Simulation summary

HSE06 gives monoclinic Ca8PdGe11O32 (C2/m, no. 12) a heat of formation of -2.2 eV/atom.

r²SCAN+rVV10 gives Y2Mn3Te3O18 (P321) a theoretical VBM–CBM gap of 2.3 eV.

r²SCAN, for its lowest face gives VSi4 (C222) a surface energy γ of 0.28 J/m² and an electron work function of 4.53 eV.

r2SCAN predicts that ScMoGe (Pnma) has a crystal density of 6.77 g/cm³, an energy of cohesion of 5.12 eV/atom and a Fermi-level density of states of 0.45 per eV per atom.

r2SCAN gives orthorhombic Hg5Ga16Ge3As24 (Pmm2, no. 25) (slab: large) (remark: −0.83 eV on another face) a r²SCAN adsorption energy difference ΔE_H* − ΔE_O* of -1.14 eV.

r2SCAN gives orthorhombic barium manganese oxide (Ba2MnO4) (Pnma, no. 62) a heat of formation of -2.6 eV/atom.

HSE06 with spin-orbit coupling predicts that Bi4TeSe5 (P-3m1) has a difference between the direct and fundamental band gaps (HSE06+SOC) of 0.00 eV and a decrease in the HSE06 bandgap on including SOC of 0.66 eV.

r2SCAN gives the (010) facet of monoclinic hafnium zirconium aluminum boride (HfZrAl19B42) (Pm, no. 6) a surface energy γ of 1.5 J/m².

r²SCAN+rVV10 gives the (111) facet of orthorhombic Nb2BC (Cmcm, no. 63) a vacuum work function of 4.0 eV.

r2SCAN predicts that the (01-13) facet of trigonal WPN (P3m1, no. 156) (remark: may be polar) has a surface energy γ of 2.3 J/m².

r2SCAN gives L12 Pd3Cu a heat of formation of -0.1 eV/atom.

r2SCAN predicts that tetragonal titanium bismuth oxide (Ti4Bi3O2) (P4/mmm, no. 123) has a maximum local magnetic moment of 0.29 Bohr magnetons, a magnetic polarization J of 0.00 T, a magnitude of the spin polarization at the Fermi level of 0.00 % and a FM stabilisation energy against the most favourable competing order of -4 meV per magnetic atom.